Computed values

Formula & Space group & Case & Method & Remark & Total formation energy of the relaxed residual defects [eV] \\
\hline
BN & F$\bar{4}$3m & N recoil, primary knock-on atom with 4 bonds to B, initial kinetic energy 29.7 eV, directed along [0.17 -1 0.01], 48° from head-on with a bonded neighbor, aimed 0.6 Å wide of the N atom 3.6 Å ahead, one 184-atom simulation at 0 K & r2SCAN meta-GGA & not checked against measurements & 15.42 \\
MoS$_{2}$ & - & S recoil, 2H stacking, PKA with 3 bonded Mo, 150-atom cell, 0 K, lattice from r2SCAN+rVV10, launched along [0.8 -1 0.2 -0.14] (60° from a bonded neighbour), path 1.4 Å from the S atom 2.8 Å in front, one trajectory with 13.1 eV recoil energy & r2SCAN meta-GGA & not checked against measurements & 6.00 \\
ZnGaInO$_{4}$ & - & O recoil, Ga/Zn-ordered layered cell with b shortest and c longest, coordinated by 1 Ga and 3 In, 182-atom cell, 0 K, kick direction [-0.93 1 -0.13], 51° off the closest bond direction, missing the O atom 3.3 Å downrange by 0.7 Å, one MD trajectory at 20.6 eV recoil energy & r2SCAN meta-GGA & not checked against measurements & 5.91 \\
Sb2Te3 & - & recoiling Te atom, tetradymite structure, bonded to 3 Sb, 140-atom cell at 0 K, at r2SCAN+rVV10's lattice, kicked along [0.93 -1 0.07 -0.01], 36° from pointing at a bonded neighbour, on a line that passes 1.8 Å from the Sb atom 2.4 Å ahead, one trajectory after a recoil of 8.29 eV & RPBE on r²SCAN geometries & not checked against measurements & 3.24 \\